First-principles data

Si dangling bond backed by three Si atoms near the interface of SiO2 on Si0.75Ge0.25(001) under strain to Si, 0.8 Å into the Si0.75Ge0.25 from interface 2, total charge 0, reaction: Si• + HCl → Si-Cl + H by DFT-r2SCAN (remark: one path at one site in one model; the released atom ends up bonded, not free; not checked against measurements) -> initial-state energy, EIS, with the lone neutral dangling bond and HCl in the gas phase as the energy zero 1.06 eV, apparent activation energy relative to the separated neutral dangling bond and gas-phase HCl 1.42 eV, energy of the final state with respect to the neutral dangling bond plus free HCl 0.22 eV, total-energy change from separated reactants to separated products 1.15 eV
a Si dangling bond (backed by two O and one Si) near the interface of SiO2 on Si(001) (model 2), 0.9 Å into the amorphous SiO2 from interface 1, total charge 0, reaction: Si• + HCl → Si-Cl + H by r2SCAN+rVV10 (remark: one path at one site in one model; not checked against measurements) -> initial-state energy, EIS, with the lone neutral dangling bond and HCl in the gas phase as the energy zero -0.42 eV, energy of the final state with respect to the neutral dangling bond plus free HCl -0.20 eV, total-energy change from separated reactants to separated products -0.05 eV
three-coordinated Si defect (2 × N, 1 × O neighbors) near the interface of Si(001) with Si2N2O, 3.5 Å into the amorphous Si2N2O from interface 1, total charge 0, reaction: Si• + HCl → Si-Cl + H by HISS (remark: one path at one site in one model; an end point may not be fully relaxed; the path dips below its start; not checked against measurements) -> initial-state energy, EIS, with the lone neutral dangling bond and HCl in the gas phase as the energy zero 1.16 eV
silicon dangling bond backed by one germanium, one oxygen and one silicon atom near the interface of HfO2/SiO2 on Si0.75Ge0.25(001) strained to the silicon lattice, 0.6 Å into the Si0.75Ge0.25 from interface 1, the upper (001) face of Si0.75Ge0.25 against SiO2, total charge 0, reaction: Si• + HCl → Si-Cl + H by r2SCAN+rVV10 (remark: one path at one site in one model; the molecule starts bonded to another atom; the released atom ends up bonded, not free; an end point may not be fully relaxed; not checked against measurements) -> initial-state energy, EIS, with the lone neutral dangling bond and HCl in the gas phase as the energy zero -1.01 eV